First-principles data

LiH (Fm-3m), (110) surface, 8.5 Å film | DFT (PBE) | distance between the film's outermost nuclei 7.006 Å | shortest distance between two atoms 1.875 Å
In3AsSb2(010) (Imm2), thickness t = 13.5 Å | HSE06 hybrid DFT | ionization energy 4.95 eV
quartz (SiO2) (P3121), (0001) surface plane, thickness t = 9.1 Å | DFT (PBEsol) | computed band gap 3.67 eV; vs experimental value: bulk SiO2 (quartz, P3121): band gap = 9.0 eV (approximate)
Cu2AsBr(11-20) (P3m1), thickness t = 8.9 Å | DFT (PBEsol) | mean distance to the nearest neighbour 2.317 Å | distance between the film's outermost nuclei 7.960 Å | shortest distance between two atoms 2.253 Å
rhombohedral BaTiO3, substitutional vanadium impurity at the titanium site, 1-in-7 replacement | DFT (PBE) (remark: doubtful) | substitution energy 2.51 eV
MoSTe (R3m), 2D slab, 2-layer | SevenNet-l3i5+D3(BJ) (machine-learned potential) | cleavage energy 0.59 J/m²
CaV2O6 (C2/m) | HSEsol | computed band gap 4.21 eV
InGaSe2 (R3m), sheet, 1 layer | PBE+D3(BJ) (remark: doubtful) | ionization energy 5.84 eV
CdZnO2(11-20) (R3m), thickness t = 8.4 Å | SevenNet-0 (machine-learned potential) | surface energy 0.60 J/m²
WMoS2Se2 (Pm), 2D slab, layer count 1 | r²SCAN+D3(BJ) | cleavage energy 0.44 J/m²
willemite-II Si3N4, substitutional boron impurity at the silicon site, 1-in-12 replacement | WC | computed widest gap near the Fermi level 3.602 eV | computed gap between filled and empty levels 0.000 eV; vs experimental value: undoped Si3N4 (amorphous): band gap = 5.0 eV (298 K)
Ru2Ir, film with its surfaces parallel to the (0001) planes, around 13 Å thick, {111} surface in the parent cubic setting, substitutional Ag on the outermost Ru sites | RPBE | density of states within about 0.2 eV of the Fermi level 0.765 states/eV per atom